{"formula": "NaCl (sodium chloride)", "sg": "R3m", "xc": "DFT-PBEsol", "hole effective mass (harmonic mean over directions) [m_0]": 2.141}
{"formula": "thortveitite-type indium disilicate", "xc": "SCAN", "computed band gap [eV]": 3.54}
{"formula": "V8Cr", "sg": "I4/mmm", "xc": "PET-OMat-S (machine-learned potential)", "V/N [Å3/atom]": 13.2}
{"formula": "Cs6H4ClF", "sg": "C2/m", "xc": "DFT-PBEsol", "static εr": 10.8}
{"formula": "CS2 (carbon disulfide)", "sg": "Pbcn", "xc": "RS-DDH", "computed direct gap Eg,dir [eV]": 5.618}
{"formula": "MgPdAu6", "sg": "I4/mmm", "case": "-1.6% (001) biaxial strain", "xc": "DFT-r2SCAN", "reflectance R at λ = 589 nm [%]": 64.38, "index of refraction n for 589 nm light": 1.600, "k (589 nm)": 3.347, "index of refraction n for 193 nm light": 1.406, "k (193 nm)": 1.521}
{"formula": "SeS2 (selenium disulfide)", "sg": "Pa-3", "xc": "rev-vdW-DF2", "V/N [Å3/atom]": 20.0}
{"formula": "Co2Ag3Ru3", "sg": "Amm2", "xc": "DFT-r2SCAN", "magnetic moment [μ_B/atom]": 0.74}
{"formula": "LaNbO4", "sg": "I41/amd", "xc": "DFT-HSE06", "remark": "doubtful: it includes the strain energy of another functional's geometry", "E_form [eV per atom]": -3.29}
{"formula": "Ba2SrTi3O9", "sg": "Cm", "case": "applied [001]–[100] shear of +3%", "xc": "DFT-r2SCAN", "electron band mass [m_0]": 0.94}
{"formula": "Rb2FeBr5", "sg": "I4mm", "xc": "DFT-r2SCAN", "remark": "not the ground state; doubtful", "hole effective mass (harmonic mean over directions) [m_0]": 2.688}
{"formula": "TiNb2CoCu6", "sg": "P4mm", "xc": "PET-OMat-S (machine-learned potential)", "V/N [Å3/atom]": 13.5}
{"formula": "Mg4SiGeO8", "sg": "F-43m", "case": "-1.5% (001) biaxial strain", "xc": "DFT-r2SCAN", "V/N [Å3/atom]": 9.5}
{"formula": "Sc6TeS4", "sg": "C2/m", "xc": "HISS", "electronic DOS in a window of about ±0.4 eV centered on the Fermi energy [states/eV per atom]": 0.391}
{"formula": "Cs2Rb2HgSb2", "sg": "R-3m", "case": "-2% (0001) biaxial strain", "xc": "DFT-r2SCAN", "V/N [Å3/atom]": 51.3}
{"formula": "TaCu2", "sg": "Immm", "case": "lattice parameters set to VCu2 values", "xc": "DFT-r2SCAN", "electronic DOS in a window of about ±0.2 eV centered on the Fermi energy [states/eV per atom]": 0.306, "mean Fermi velocity ⟨vF⟩ [10⁵ m/s]": 5.789}
{"formula": "alpha-germanium monosulfide", "case": "applied [100]–[010] shear of +5.4%", "xc": "rev-vdW-DF2", "energy difference ΔE with respect to the unstrained lattice [meV/atom]": 3.690, "τ [GPa]": 1.061}
{"formula": "Cu3Mo13", "sg": "Amm2", "xc": "DFT-PBEsol", "V/N [Å3/atom]": 14.7}
{"formula": "HfTiFe3Sb2", "sg": "R3m", "xc": "MACE-MPA-0 (machine-learned potential)", "remark": "without LO-TO splitting", "maximum zone-center phonon frequency (no LO-TO splitting) [cm^-1]": 253}
{"formula": "CaRuSi3", "sg": "Cmmm", "xc": "DFT-r2SCAN", "E_form [eV per atom]": -0.45}
{"formula": "CrCu3", "sg": "Pmmn", "case": "-1% (001) biaxial strain", "xc": "DFT-PBEsol", "magnetic moment [μ_B/atom]": 0.00}
{"formula": "BaZn2Bi2", "sg": "P-3m1", "xc": "WC", "electronic DOS in a window of about ±0.2 eV centered on the Fermi energy [states/eV per atom]": 0.092}
{"formula": "CoPtNi2Si5", "sg": "Imm2", "case": "+4.5% (001) biaxial strain", "xc": "PET-OMat-S (machine-learned potential)", "V/N [Å3/atom]": 13.9}
{"formula": "Mn2Co2Al7", "sg": "C2/m", "case": "-1% biaxial strain in the (001) plane", "xc": "DFT-PBEsol", "energy difference ΔE with respect to the unstrained lattice [meV/atom]": 2.328, "⟨σ∥⟩ (tension positive) [GPa]": -2.878}